SrPbO3 in R-3c by DFT (r2SCAN) → magnetization M 0.00 μ_B/atom
B2 InPd by DFT (r2SCAN) → magnetization M 0.00 μ_B/atom
C3HfNTi3 in Pm by DFT (r2SCAN) → magnetization M 0.00 μ_B/atom
Mg2RhGa intermetallic in Fm-3m by r2SCAN+rVV10 → magnetization M 0.00 μ_B/atom
L12 NbZn3 by DFT (PBEsol) → magnetization M 0.00 μ_B/atom
Ac5Ni2Pd2In intermetallic in P2/m by DFT (r2SCAN) → magnetization M 0.00 μ_B/atom
O45Sb32 in R3m by r2SCAN+rVV10 → magnetization M 0.00 μ_B/atom
CdGa2In4Mg4O24P4 in C2/m by r2SCAN+rVV10 → magnetization M 0.00 μ_B/atom
uranium hafnium carbide UHf3C4 in Pm-3m by DFT (r2SCAN) → magnetization M 0.14 μ_B/atom
YCoNi3B in P6/mmm by DFT (r2SCAN) (remark: the magnetic order is undecided) → magnetization M 0.00 μ_B/atom
TiS in Pmmn by r2SCAN+rVV10 → magnetization M 0.00 μ_B/atom
SbSiTi in P4/nmm by DFT (r2SCAN) → magnetization M 0.00 μ_B/atom
scandium hafnium nitride Sc5Hf6N12 in Cmcm by DFT (r2SCAN) → magnetization M 0.00 μ_B/atom
titanium tin oxide TiSn2O6 in Pnn2 by hybrid DFT (HSE06) → magnetization M 0.00 μ_B/atom
IrSbTe in P2_13 by r2SCAN+rVV10 → magnetization M 0.00 μ_B/atom
strontium calcium nitride SrCaN in R-3m by vdW-DF-cx → magnetization M 0.00 μ_B/atom
Fe4AlSb2 in I4/mcm by DFT (r2SCAN) → magnetization M 1.35 μ_B/atom
C2F6N4ThY8 in C2/m by DFT (r2SCAN) → magnetization M 0.00 μ_B/atom
Ge7La14Na2Te8 in C2/m by DFT (r2SCAN) → magnetization M 0.00 μ_B/atom
InAsO4 (indium arsenate) in I-4 by hybrid DFT (HSE06) → magnetization M 0.00 μ_B/atom
rubidium vanadium selenide Rb3VSe4 in Pnma by r2SCAN+rVV10 → magnetization M 0.00 μ_B/atom
Li4Mg2S4Sb2Sr3 in P-3m1 by r2SCAN+rVV10 → magnetization M 0.00 μ_B/atom
Sc2Ru3RhAl4 intermetallic in P4mm by DFT (r2SCAN) → magnetization M 0.00 μ_B/atom
calcium zinc hafnium oxide CaZnHf2O6 in R-3 by DFT (r2SCAN) → magnetization M 0.00 μ_B/atom
hafnium indium nitride Hf2InN in P6_3/mmc by DFT (r2SCAN) → magnetization M 0.00 μ_B/atom
V4Fe2Pt3 intermetallic in I4/mmm by DFT (r2SCAN) (remark: the magnetic order is undecided) → magnetization M 0.49 μ_B/atom
samarium magnesium germanide Sm2MgGe2 in P4/mbm by DFT (r2SCAN) (remark: 4f moments left out) → magnetization M 0.00 μ_B/atom
TaW2 intermetallic in Cmcm by DFT (r2SCAN) → magnetization M 0.00 μ_B/atom
SrO2 (strontium peroxide) in I4/mmm by r2SCAN+U+rVV10 → magnetization M 0.00 μ_B/atom
CdGe2Li4Se5Te2 in P1 by r2SCAN+rVV10 → magnetization M 0.00 μ_B/atom
chromium boride Cr5B4 in P4_2/mmc by DFT (PBEsol) → magnetization M 0.00 μ_B/atom
scandium nickel silicide ScNi4Si in P6_3/mmc by DFT (r2SCAN) → magnetization M 0.00 μ_B/atom